Simulation summary

DD-PBE0 predicts that O_i in a-In-Zn-O (In:Zn = 1:5) (at a site where it rests at charge 0 as a peroxide ion, with O bonded to In at 2.16 Å, In at 2.21 Å, and O bonded to Zn at 1.97 Å, Zn at 2.00 Å, Fermi level at the conduction band minimum, against ½O2) (remark: a learned potential made the glass; not checked against measurements, and a related check on crystals missed; one site in one model) has a formation energy (charge 0) of 0.66 eV and a formation energy (charge -2) of -1.51 eV.